DFT results

compound & symmetry & system & theory & IP [eV] \\
\hline
Li3Zn2SbO6(11-1) surface & C2/m & - & r2SCAN meta-GGA & 6.3 \\
ZnSn(BO3)2(0001) surface & R-3 & - & r2SCAN meta-GGA & 6.5 \\
KGeP(21-30) surface & P63mc & - & r2SCAN meta-GGA & 2.8 \\
LiSr2GaAs2F2 & P-4m2 & (112) surface & r2SCAN meta-GGA & 4.0 \\
Ca2Zr3O8 & C2/m & (100) surface & r2SCAN meta-GGA & 4.6 \\
TaNbO4 & C2/m & (201) surface & r2SCAN meta-GGA & 4.2 \\
Cu2SnTe2S(100) surface & Cmc21 & - & r2SCAN meta-GGA & 4.6 \\
ordered AlAs0.5P0.5(112) surface & P-4m2 & - & r2SCAN meta-GGA & 5.8 \\
SrMgF4(010) surface & Cmc21 & - & r2SCAN meta-GGA & 8.4 \\
Sr2NiMoO6(100) surface & I4/m & - & r2SCAN+U & 5.9 \\
InAl2N3(010) surface & Cmc21 & - & r2SCAN meta-GGA & 5.5 \\
Ba2PbO3 & P21/c & (100) surface & r2SCAN meta-GGA & 3.4 \\
M-YNbO4(010) surface & - & - & r2SCAN meta-GGA & 7.8 \\
K5Sc3F14(001) surface & P4/mnc & - & r2SCAN meta-GGA & 6.0 \\
AlSbO3 & R-3 & (0001) surface & r2SCAN meta-GGA & 5.4 \\
TlFeO3 & Pnma & (121) surface & r2SCAN+U & 6.4 \\